Calculated properties

(11-20)-oriented ilmenite CdSnO₃ surface (R-3), film 8.2 angstroms in thickness by r2SCAN+D3(BJ) => ionization energy 7.07 eV
4H-SiC (P6₃mc), gallium substitutional on silicon (Ga_{Si}) (site 2 of 2), 1 in every 16 substituted by DFT-PBE (remark: doubtful: it includes the strain energy of another functional's geometry) => substitution energy 2.56 eV
1T-PtSSe, freestanding sheet, 2-layer-thick film by PBE+D3(BJ) => cleavage energy 0.72 J/m²
monoclinic Ga₂O₃ by DFT-r2SCAN => calculated band gap 2.94 eV; vs observed: band gap 4.98 eV
(001)-oriented orthorhombic HfTiSi surface (Cmcm), film 4.3 angstroms in thickness by DFT-PBEsol => mean distance to the nearest neighbour 2.656 Å, distance between the film's outermost nuclei 2.368 Å, shortest distance between two atoms 2.632 Å
(010)-oriented orthorhombic W₄Mo surface (Fmmm), film 8.9 angstroms in thickness by DFT-PBEsol (remark: doubtful) => density of states within about 0.2 eV of the Fermi level 0.789 states/eV per atom
Na2HgO2, (110) film, about 7 Å thick, with Ca for the outermost Hg by DFT-PBE => ionization energy 2.48 eV
monoclinic Al₄N₃P (Pm), neutral aluminum vacancy (V_{Al}) (site 4 of 4), 32-atom supercell, +1.5% in-plane biaxial strain, (001)-oriented in the ordered crystal's frame by DFT-PBE => calculated widest gap near the Fermi level 0.527 eV, calculated gap between filled and empty levels 0.000 eV
3R-MoSSe (R3m), sheet, 4 layers by PBE+D3(BJ) => mean distance to the nearest neighbour 2.445 Å, height between the outermost atoms 21.73 Å, mean spacing of the layers 6.163 Å
(001)-oriented α-NaVO₃ surface (C2/c), film 8.3 angstroms in thickness by DFT-PBE => electron affinity 3.97 eV
monoclinic B₂AsN (Cm) by HSE06@PBE => calculated band gap 2.82 eV
LiGaSSe (Pmn21) by PET-OMat-S (machine-learned potential) => formation energy -0.86 eV per atom
ScTaGe4 (F222) by DFT-PBE => lattice constant a 5.161 Å, lattice constant b 8.830 Å, lattice constant c 9.046 Å, density 8.321 g/cm³, mean distance to the nearest neighbour 2.698 Å, shortest distance between two atoms 2.690 Å
monoclinic ZrSnS₄ (P2/m), freestanding sheet, 1 layer thick by r2SCANh => ionization energy 7.24 eV
Ba2CuO3 (Immm), (001) surface, 19.5 Å film by PET-OMat-S (machine-learned potential) => surface energy 0.37 J/m²
Bi3SbTe6 (Cm), sheet, 1 layer by r2SCAN+D3(BJ) => electron affinity 4.27 eV